Calculations on Ga₄MnO₈Zn (F4̄3m) ((111)-plane biaxial strain: +2%) with PBEsol (remark: doubtful) yield a hole mass (harmonic mean over directions) of 3.886 m_e.
With r2SCAN+D3(BJ)+SOC, we obtain for C6H3Cl3 (C2/c) a hole mass (harmonic mean over directions) of 1.976 m_e.
Calculations on BaSr2MgAs2O (I4mm) with PBEsol (remark: doubtful) yield a hole mass (harmonic mean over directions) of 0.355 m_e.
Calculations on monoclinic benzene (C₆H₆) ((001)-plane biaxial strain: +3%) with optB88-vdW (remark: doubtful) yield a hole mass (harmonic mean over directions) of 2.889 m_e.
With HSE06, we obtain for Ag2CdCl4 (C2/m) (remark: doubtful) a hole mass (harmonic mean over directions) of 3.608 m_e.
Calculations on Ga₂GeO₅ (C2/c) with PBEsol yield a hole mass (harmonic mean over directions) of 2.212 m_e.
With r2SCAN+D3(BJ)+SOC, we obtain for AsFrKNa (P3̄m1) (remark: doubtful: it relaxed to a cell whose proportions differ from the given one's by over 8%) a hole mass (harmonic mean over directions) of 1.054 m_e.
Calculations on AsITe (P3m1) with TASK yield a hole mass (harmonic mean over directions) of 0.652 m_e.
With LAK, we obtain for Th4N2Sb2SO (C222) a hole mass (harmonic mean over directions) of 0.319 m_e.
Calculations on As₂Ba₃BiNa₃ (P6̄2m) (pressurized to 4.5 GPa) with BEEF-vdW yield a hole mass (harmonic mean over directions) of 0.270 m_e.
Calculations on Mg2Cd2HgTe5 (Cm) (+1% biaxial strain in the (001) plane) with PBEsol yield a hole mass (harmonic mean over directions) of 0.237 m_e, an energy relative to the unstrained cell of 0.931 meV/atom and a mean in-plane stress, positive in tension of 0.467 GPa.
With SCAN, we obtain for CsHgInCl6 (P312) (remark: doubtful) a hole mass (harmonic mean over directions) of 4.590 m_e.
Calculations on ordered Mg₀.₂₅Zn₀.₇₅Se (Cc) with BLYP+U+D4 yield a hole mass (harmonic mean over directions) of 0.350 m_e and an energy relative to the Cm order with 42% unlike pairs of -0.628 meV/atom.
Calculations on CClN (I4mm) (pressurized to 4.5 GPa) with vdW-DF3-opt1 yield a hole mass (harmonic mean over directions) of 1.099 m_e.
With rev-vdW-DF2, we obtain for zirconium molybdate (C2/m) (-0.8% strain applied along the [001] axis) a hole mass (harmonic mean over directions) of 2.316 m_e, an energy relative to the unstrained cell of 0.195 meV/atom and a uniaxial stress, positive in tension of -0.086 GPa.
Calculations on C5FeO5 (C2/c) (+2% biaxial strain in the (001) plane) with LDA (remark: doubtful) yield a hole mass (harmonic mean over directions) of 7.090 m_e.
Calculations on hexagonal zinc telluride (P6₃mc) ((101̄0)-plane biaxial strain: -1.6%) with r2SCAN yield a hole mass (harmonic mean over directions) of 0.296 m_e, an energy relative to the unstrained cell of 4.729 meV/atom and a mean in-plane stress, positive in tension of -1.638 GPa. Experimentally, unstrained ZnTe (zincblende, F-43m) has a hole mass of 0.65 m_e (300 K).
Calculations on PbZrO3 (Amm2) with PBEsol yield a hole mass (harmonic mean over directions) of 0.574 m_e.
With mBJ, we obtain for BaBiO₆P (P312) (remark: doubtful) a hole mass (harmonic mean over directions) of 5.559 m_e.
Calculations on C₄Se₆ (P2₁/c) with LDA yield a hole mass (harmonic mean over directions) of 1.199 m_e.
Calculations on ordered Mg₀.₂₅Zn₀.₇₅Te (P4̄3m) with r2SCAN yield a hole mass (harmonic mean over directions) of 0.275 m_e, a shear modulus (Hill average) of 20.95 GPa, a Young's modulus (Hill average) of 54.58 GPa, an elastic constant C11 of 64.25 GPa and an elastic constant C12 of 37.01 GPa.
With r2SCAN+D3(BJ), we obtain for C₄H₄O₂ (P1̄) (pressurized to 1 GPa) (remark: doubtful) a hole mass (harmonic mean over directions) of 2.817 m_e.
With PBEsol, we obtain for Mg4ZnS5 (R3m) a hole mass (harmonic mean over directions) of 0.624 m_e.
With mBJ, we obtain for n-decane (C₁₀H₂₂) (pressurized to 0.5 GPa) (remark: doubtful) a hole mass (harmonic mean over directions) of 4.767 m_e.